First-principles data

SrAgAl3 (#63) by DFT-r2SCAN => states at the Fermi level 0.34 per eV per atom